Calculated properties

- Ti4Mn2Ir4NiPtAl4 (I-42m): HSE06 calculated band gap 0.0 eV
- tetragonal CrAl3 (I4/mmm, no. 139), -2% uniaxial strain along [001]: LDA (remark: not the ground state) energy relative to the unstrained cell 3.033 meV/atom, uniaxial stress, positive in tension -3.359 GPa
- Ti2MnFe (Pm-3m): r2SCAN (remark: doubtful) energy of formation -0.2 eV/atom
- Zr4TiSe5 (C2/m): SevenNet-0 (machine-learned potential) energy of formation -1.1 eV/atom
- BaCaPH (P63mc): MACE-MPA-0 (machine-learned potential) energy of formation -0.9 eV/atom
- SrZrTeO6 (P312), at 9 GPa: HSE06 calculated smallest direct gap 4.825 eV, median energy of the optical transitions 11.70 eV
- hexagonal TiPdGe (P-62m, no. 189), +1.6% uniaxial strain along [0001]: r²SCAN+SOC density of states within about 0.2 eV of the Fermi level 0.524 states/eV per atom, energy relative to the unstrained cell 1.624 meV/atom, uniaxial stress, positive in tension 1.781 GPa
- monoclinic FeSbSe (P2_1/c, no. 14): PET-OMat-S (machine-learned potential) volume 18 Å³/atom
- orthorhombic TiNi3 (Pmmn, no. 59): r2SCAN density of states within about 0.2 eV of the Fermi level 0.465 states/eV per atom, energy relative to the P63/mmc structure 58.74 meV/atom
- hexagonal YGe (P6_3/mmc, no. 194), started as wurtzite: vdW-DF3-opt1 energy of formation -0.4 eV/atom
- L11 PtCu (R-3m, no. 166), -0.5% uniaxial strain along [11-20]: LDA density of states within about 0.2 eV of the Fermi level 0.407 states/eV per atom, mean Fermi velocity 7.641 10⁵ m/s, energy relative to the unstrained cell 0.337 meV/atom, uniaxial stress, positive in tension -1.515 GPa
- triclinic Pt4PdNi7 (P-1, no. 2): EAM (force field) volume 12 Å³/atom
- trigonal CuAlF6 (P-3, no. 147), -1.6% biaxial strain in the (0001) plane: PBEsol (remark: doubtful) strain normal to the (0001) plane 0.901 %
- NaSb3O4Br2 (Amm2): HSE06 lattice constant a 5.369 Å, lattice constant b 5.381 Å, lattice constant c 12.55 Å, density 5.606 g/cm³, mean distance to the nearest neighbour 2.372 Å
- tetragonal Ni2InSn3 (P4_2/mcm, no. 132): HSE06 density of states within about 0.4 eV of the Fermi level 0.275 states/eV per atom
- tetragonal Nb3Ag (P4/nmm, no. 129): r2SCAN calculated band gap 0.0 eV; vs observed: Nb3Ag (phase not stated): band gap = 0 eV (a metal, no gap)